Q: What does r²SCAN+rVV10 give for a surface N atom (bonded to 3 Si, and to Hf of the adsorbate; 1.7 Å below the adsorbate-free surface's top heavy atom; one of 6 alike) beside the adsorbed product of the step HfCl3* → HfCl2* + Cl* (earlier: HfCl4 dissociates at its bond to Cl) on bare (0001) β-Si$_{3}$N$_{4}$ (0.67 nm⁻² coverage) (remark: the surface is metastable, as it has a lower form; the product may have lower forms)?
A: The shortest N–Si bond length is 1.75 Å, the largest bonded N–Si distance is 1.82 Å and the N(surface)-Hf(adsorbate) bond distance is 2.43 Å.